formula & symmetry & method & remark & result \\
\hline
TaWCSe$_2$ & P3m1 & r²SCAN+D3(BJ) & - & enthalpy of formation -0.57 eV/atom \\
CaMg$_3$AsSe$_2$Cl & Immm & hybrid DFT (HSE06) & - & atomic volume 22.3 Å³/atom \\
MgO$_2$ & Pa$\bar{3}$ & DFT-PBEsol & - & aggregate compressional wave velocity V$_P$ 8.785 km s⁻¹; v$_t$ (polycrystal) 5.138 km s⁻¹; θ$_D$ from elastic constants 803.1 K \\
BaSrSb$_2$As$_2$ & Pm & PBEsol+SOC & doubtful & density of states within about 0.2 eV of the Fermi energy 0.299 states/eV per atom \\